First-principles data

crystal & method & result \\
\hline
stack of Rh3Au on rhenium on iridium (111) at 110 °C under a strain of −1.5% & VASP (RPBE) & minimum exchange energy with the second layer 0.76 eV; stretching frequency ν(M–CO) at the on-top site 431 cm^-1; vibrational frequency of the C–O stretch of CO on the atop site 2027 cm^-1 \\
Pt/Ru(0001) (ε = −1%, T = 65 °C, p = 10000 Pa) & RPBE & minimum exchange energy with the second layer 0.97 eV; O + H activation energy Ea 0.72 eV \\
Cu(111), 100 °C, 10000 Pa & our DFT code (PBE) & minimum exchange energy with the second layer 0.00 eV; O + H activation energy Ea 1.13 eV; log10 t_clean (t_clean in seconds) 1.56 \\
Pt/Rh(111) at −1% strain, 150 °C, 10000 Pa & our DFT code (PBE) & minimum exchange energy with the second layer 0.28 eV; O + H activation energy Ea 0.75 eV; E_act for OH + H 0.19 eV; log10 t_clean (t_clean in seconds) -3.89 \\
Ni(111) covered with a layer of Cu3Ni & VASP (RPBE) & minimum exchange energy with the second layer 0.24 eV; vertical distance of OH above the scaling line -0.05 eV; overpotential for oxygen electroreduction 1.25 V; hydrogen evolution reaction (HER) overpotential 0.14 V \\
Au(111) (T = 95 °C, p = 100 Pa) & VASP (RPBE) & minimum exchange energy with the second layer 0.00 eV; O + H activation energy Ea 0.70 eV; E_act for OH + H 0.22 eV; log10 t_clean (t_clean in seconds) 10.1 \\
Pt3Ag/Rh/Pt(111) & VASP (RPBE) & minimum exchange energy with the second layer 0.40 eV; overpotential for oxygen electroreduction 0.731 V; hydrogen evolution reaction (HER) overpotential 0.12 V; electrode potential for dissolution 1.14 V \\
Rh/Ru(0001) (ε = +1.5%, T = 140 °C, p = 100 Pa) & VASP (RPBE) & minimum exchange energy with the second layer 0.40 eV; O + H activation energy Ea 1.26 eV; E_act for OH + H 0.92 eV; log10 t_clean (t_clean in seconds) 2.41 \\
stack of Pt3Sn on iridium on rhenium (0001) at 250 °C under a strain of +2% & VASP (RPBE) & minimum exchange energy with the second layer 0.97 eV; Ead of CO -0.842 eV; vibrational frequency of the C–O stretch of CO on the atop site 2067 cm^-1 \\
Cu/Rh(111) (ε = +2%, T = 400 °C, p = 10000 Pa) & our DFT code (PBE) & minimum exchange energy with the second layer 0.43 eV; O + H activation energy Ea 1.10 eV; log10 t_clean (t_clean in seconds) -3.87 \\
Ag3Au/Ag(111) at +2% strain, 400 °C, 10000 Pa & RPBE & minimum exchange energy with the second layer 0.06 eV; O + H activation energy Ea 0.48 eV; E_act for OH + H 0.44 eV \\
Pt/Ru(0001) with an interlayer of Re (25 °C, 1 Pa) & our DFT code (PBE) & minimum exchange energy with the second layer 1.09 eV; O + H activation energy Ea 0.64 eV; E_act for OH + H 0.43 eV; log10 t_clean (t_clean in seconds) 0.46 \\
Ir/Ru(0001) with an interlayer of Re (80 °C, 100 Pa) & our DFT code (PBE) & minimum exchange energy with the second layer 0.91 eV; O + H activation energy Ea 0.85 eV; log10 t_clean (t_clean in seconds) 1.88 \\
Cu/Ru(0001) (ε = −1%, T = 145 °C, p = 10 Pa) & VASP (RPBE) & minimum exchange energy with the second layer 1.31 eV; O + H activation energy Ea 1.02 eV; log10 t_clean (t_clean in seconds) 1.90 \\
Pt3Au/Ir(111) at +1.5% strain, 110 °C & our DFT code (PBE) & minimum exchange energy with the second layer 0.79 eV; stretching frequency ν(M–CO) at the on-top site 483 cm^-1; vibrational frequency of the C–O stretch of CO on the atop site 2070 cm^-1 \\
stack of Pt3Ge on rhenium on ruthenium (0001) at 250 °C under a strain of +2% & VASP (RPBE) & minimum exchange energy with the second layer 1.51 eV; Ead of CO -0.857 eV; stretching frequency ν(M–CO) at the on-top site 433 cm^-1; vibrational frequency of the C–O stretch of CO on the atop site 2067 cm^-1 \\
Os(0001) at +1% strain, 150 °C, 1000 Pa & our DFT code (PBE) & minimum exchange energy with the second layer 0.00 eV; O + H activation energy Ea 1.61 eV; E_act for OH + H 0.82 eV; log10 t_clean (t_clean in seconds) 5.43 \\
Pt3In-covered Ru(0001) at P = 10000 Pa and T = 170 °C & RPBE & minimum exchange energy with the second layer 1.29 eV; O + H activation energy Ea 0.60 eV; E_act for OH + H 0.19 eV \\
Ag3Pd/Ag(111), 50 °C & VASP (RPBE) & minimum exchange energy with the second layer -0.25 eV; stretching frequency ν(M–CO) at the on-top site 422 cm^-1; thermal desorption temperature 273 K; CO surface coverage 0.25 ML \\
Pt3Ag-coated rhenium (0001) at 120 °C under a strain of −1.5% & RPBE & minimum exchange energy with the second layer 0.74 eV \\
Pd overlayer on Ir(111) at a temperature of 90 °C & VASP (RPBE) & minimum exchange energy with the second layer 0.57 eV; thermal desorption temperature 322 K; CO surface coverage 0.49 ML \\